HSE06 gives a pair made of substitutional As and substitutional C in Si-I (μ_tot(q = 0) = 1 μB, μ_tot(q = -1) = 0 μB) (remark: the pair isn't bound at some charges) a (0/-) defect level above the top of the valence band of 0.91 eV and a (0/-) defect level below the bottom of the conduction band of 0.23 eV.
rev-vdW-DF2 predicts that an adsorbed Se adatom on a free-standing single puckered layer of SnSe (remark: a carrier spreads over the cell; one charge is never the lowest in HSE06 (negative U); such values missed their lab check) has a (0/-) defect level above the top of the valence band of 0.55 eV, a (0/-) defect level below the bottom of the conduction band of 0.46 eV, a Fermi-level position of the 0/-1 charge-state transition, with the vacuum level as zero of -3.99 eV, a (-/2-) defect level above the top of the valence band of 0.64 eV, a (-/2-) defect level below the bottom of the conduction band of 0.37 eV and a Fermi-level position of the -1/-2 charge-state transition, with the vacuum level as zero of -3.89 eV.
HSE06 predicts that P at the Y position in YAl3N4 (space group Cm, no. 8) (chemically ordered alloy) (remark: the host's gap may be too narrow) has a (2+/0) defect level above the top of the valence band of 3.51 eV and a (2+/0) defect level below the bottom of the conduction band of 0.23 eV.
HSE06 predicts that Os on Al's site in α-Al2O3 (space group R-3c) (net spin 1 μB at charge 0 and 0 μB at charge -1) has a (0/-) defect level above the top of the valence band of 4.94 eV and a (0/-) defect level below the bottom of the conduction band of 3.18 eV.